r2SCAN meta-GGA run on Nb3MoCN2 (I4mm), (100) surface, 6.5 Å film (remark: doubtful) finished: electronic density of states near the Fermi level (within about 0.2 eV) = 0.542 states/eV per atom
rev-vdW-DF2 run on CuAlSe2 (Amm2), sheet, 2 layers finished: work function Φ = 4.67 eV
DFT (PBEsol) run on tetragonal CuAg (P4/nmm, #129) finished: electronic density of states near the Fermi level (within about 0.4 eV) = 0.280 states/eV per atom
DFT (PBEsol) run on orthorhombic InScYN3(010) slab (Imm2, #44), 7.0 Å film finished: E_vac − E_VBM = 3.93 eV
r2SCAN meta-GGA run on trigonal AlGa2SbAs2(11-20) slab (P3m1, #156), 8.2 Å film finished: EA = 3.98 eV
TPSS run on cubic ZnNiSb (F-43m, #216), point defect Au_Ni, 1 in 8 finished: electronic density of states near the Fermi level (within about 0.4 eV) = 0.333 states/eV per atom
DFT-LDA run on ZrWC2 (P-6m2), (11-20) surface, 6.2 Å film finished: electronic density of states near the Fermi level (within about 0.2 eV) = 0.570 states/eV per atom
RPBE run on AuBe5-type Ni5Zr (F-43m, #216), point defect Au_Ni (16-fold site), 1 in 20 (remark: doubtful) finished: electronic density of states near the Fermi level (within about 0.4 eV) = 1.002 states/eV per atom, spin polarisation of the electronic states near the Fermi level = -13.39 %
DFT (PBEsol) run on 4H-Ge, neutral point defect V_Ge (site 1 of 2), 72-atom cell, from the pure elements (remark: doubtful) finished: formation enthalpy = 1.87 eV
DFT-LDA run on trigonal Ga8Te2Se3S3 (P3m1, #156), point defect Si_Ga (site 2 of 8), 1 in 24 (remark: doubtful) finished: net spin magnetic moment per cell = 0.243 μB, maximum spin magnetic moment on a single atom = 0.036 μB
DFT (PBEsol) run on Ru2SnSeS2 (Pc), (010) surface, 6.0 Å film finished: work function Φ = 4.55 eV
HSE06 hybrid DFT run on Bi3SbTeSe5, 2D form finished: EA = 4.82 eV
DFT (PBEsol) run on orthorhombic Pd2GeSi(100) slab (Pmn21, #31), 5.2 Å film finished: electronic density of states near the Fermi level (within about 0.2 eV) = 0.395 states/eV per atom
PBE+D3(BJ) run on orthorhombic MoWTe4 (Pmn21, #31) finished: unit cell dimension a = 3.477 Å, lattice constant b = 6.293 Å, lattice constant c = 13.31 Å, ρ_calc = 9.011 g/cm^3, mean nearest-neighbour (NN) spacing = 2.730 Å, mean interlayer spacing ⟨d⟩ = 6.656 Å
DFT (PBE) run on rhombohedral SnPbSe2Te (R3m, #160), 2D form, 2 layers finished: calculated band gap = 0.00 eV
DFT (PBEsol) run on cubic BiCoTi(110) slab (F-43m, #216), 8.4 Å film finished: calculated Eg (direct) = 0.256 eV
DFT (PBE) run on Ti2C (R-3m), (11-20) surface, 4.6 Å film finished: electronic density of states near the Fermi level (within about 0.2 eV) = 1.225 states/eV per atom
DFT-LDA run on orthorhombic SnK2O3 (Pnma, #62) finished: calculated band gap = 2.25 eV
DFT (PBEsol) run on hexagonal Nb3CN2 (P-6m2, #187), neutral point defect V_Nb (next to 3 C and 3 N), 24-atom cell finished: electronic density of states near the Fermi level (within about 0.4 eV) = 0.331 states/eV per atom
PBE+D3(BJ) run on trigonal WSTe (P-3m1, #164), 2D form, 1 layer (remark: doubtful) finished: E_vac − E_VBM = 5.74 eV
DFT (PBE) run on monoclinic AlGa3P2As2(010) slab (Cm, #8), 3.9 Å film finished: calculated band gap = 1.81 eV
DFT (PBE) run on ZrNBr, point defect C_N in a sheet, 1 in 8 finished: work function Φ = 6.38 eV
DFT (PBE) run on hexagonal HgCaGeSe3 (P-6, #174), point defect Ga_Ge, 1 in 6 finished: substitutional energy = -0.69 eV
DFT (PBEsol) run on trigonal GeSi2 (P3m1, #156) finished: calculated widest DOS gap near the Fermi level EF = 0.449 eV, calculated ε(lowest unoccupied) − ε(highest occupied) = 0.449 eV
PBE0@PBE run on 3C-SiC(110) slab (F-43m, #216), 4.6 Å film, hydrogen-capped finished: calculated Eg (direct) = 4.545 eV [observed: bulk SiC (3C, F-43m): smallest direct gap = 6.0 eV (298 K)]
HSE06@PBE run on rhombohedral GaIn3O6 (R3, #146) finished: calculated band gap = 2.93 eV
DFT (PBEsol) run on monoclinic Al2Ga5PAs6 (Cm, #8), point defect Te_As (site 5 of 6), 1 in 18 finished: unit cell dimension a = 6.949 Å, lattice constant b = 4.035 Å, lattice constant c = 22.94 Å, mean dopant-site bond length (CN = 4) = 2.681 Å, atomic volume change ΔΩ/Ω0 = 2.237 %
DFT-LDA run on ScNbCo2Sb2 (R3m), (11-20) surface, 4.2 Å film finished: EA = 4.12 eV
DFT (PBE) run on orthorhombic Si3GeO8 (Cmmm, #65), point defect Bi_Si (site 2 of 2), 1 in 6 (remark: doubtful: the moment doesn't fit the electron count, so bands are partly filled on this k-mesh) finished: net spin magnetic moment per cell = 0.716 μB, maximum spin magnetic moment on a single atom = 0.118 μB
DFT (PBEsol) run on rhombohedral Cd2SeTe (R3m, #160), neutral point defect V_Se, 28-atom cell finished: mean outward displacement of first-shell atoms from the defect site = -0.235 Å, largest atomic shift in the host crystal = 1.209 Å
r2SCAN meta-GGA run on tetragonal TiZrHf2O8 (I-42m, #121), neutral point defect V_O (3-fold site), 24-atom cell finished: calculated widest DOS gap near the Fermi level EF = 2.514 eV, calculated ε(lowest unoccupied) − ε(highest occupied) = 0.695 eV
RPBE run on NaLiTaNbO6 (R3) (remark: doubtful: the cells may differ in a second way, such as a distortion that only some of them made, so their differences needn't come from the stated change) finished: ΔE_mix vs. R3 NaLiNb2O6 and R3 NaLiTa2O6 = 5.309 meV atom⁻¹